Calculated properties

At the r2SCAN+rVV10 level, SnP2O6F2 (P-3) shows a square root of the c-axis mean-square displacement (MSD) of F at 298 K of 0.099 Å and a r.m.s. amplitude of thermal vibration of F transverse to the c-axis at T = 298 K of 0.140 Å. According to DFT (r2SCAN), Mg2TiO4 (P4122) has a sum of the 0 K compliance matrix elements S11 and S12 of 4.80 1/TPa, a compliance coefficient S13 (0 K) of -2.69 1/TPa and a compliance coefficient S33 (0 K) of 7.64 1/TPa. According to r2SCAN and r2SCAN+rVV10, Ag2GaAlTe4 (I-4) has a n (E ⊥ c) of 2.950 and a n (E ∥ c) of 2.943. At the DFT (r2SCAN) level, YMgScS4 (Imma) shows a mean vibrational wavenumber of the Y sublattice of 151 1/cm, a mean vibrational wavenumber of the Mg sublattice of 237 1/cm, a mean vibrational wavenumber of the Sc sublattice of 204 1/cm and a mean vibrational wavenumber of the S sublattice of 234 1/cm. At the r2SCAN+rVV10 level, Ag4I3Br (I-42m) shows an ω_max of 137 1/cm, a frequency of the highest longitudinal optical (LO) mode at the Γ point of 137 1/cm, a mean phonon frequency of 79 1/cm, a Debye temperature from the mean lattice vibrational frequency of 151 K, a largest frequency gap in the phonon band structure of 13 1/cm and a zero-point energy of 14.6 meV/atom. At the r2SCAN+rVV10 level, In2Ga3As3S3 (Pmm2) (at T = 600 K) shows an a-axis lattice thermal conductivity of a single 100 nm grain of 2.6 W/m·K, an intragranular κ_lat along the b axis (grain size 100 nm) of 0.85 W/m·K and a κL ∥ c (within one 100 nm grain) of 1.2 W/m·K. According to DFT (r2SCAN), γ-manganese tetraphosphide (remark: signs depend on the cell's orientation) has a piezo constant e31 of -0.12 C m⁻², a piezo constant e32 of -0.07 C m⁻², a piezo constant e33 of 0.03 C m⁻² and a piezo constant e35 of -0.08 C m⁻². At the r2SCAN+rVV10 level, RbKZn2Sb2 (P-3m1) (at T = 300 K) shows a v_median of heat carriers along the axis of smallest κ of 1.5 km s⁻¹ and a median heat-carrier lifetime in the least thermally conductive direction of 16 ps. According to r2SCAN+U, ZnMnF4 (P21/c) has a theoretical energy gap of 3.26 eV. At the DFT (r2SCAN) level, Na2LuMoO4(PO4) (Ibca) shows a vibrational Helmholtz energy A_vib at 50 K of 73 meV/atom, a vibrational Helmholtz energy A_vib at 100 K of 70 meV/atom, a vibrational Helmholtz energy A_vib at 200 K of 57 meV/atom, a vibrational Helmholtz energy A_vib at 298 K of 37 meV/atom, a vibrational Helmholtz energy A_vib at 600 K of -59 meV/atom and a vibrational Helmholtz energy A_vib at 1000 K of -240 meV/atom. At the r2SCAN+rVV10 level, Nb2PdSe2S4 (C2/m) (at T = 600 K) shows a frequency at 50% cumulative lattice thermal conductivity for 100 nm grains of 70 1/cm and a frequency at 90% cumulative lattice thermal conductivity for 100 nm grains of 169 1/cm. At the r2SCAN+rVV10 level, CaPS4 (P-1) shows a P–S nearest-neighbor distance of 1.99 Å, a S–S nearest-neighbor distance of 2.09 Å and a Ca–S nearest-neighbor distance of 2.80 Å.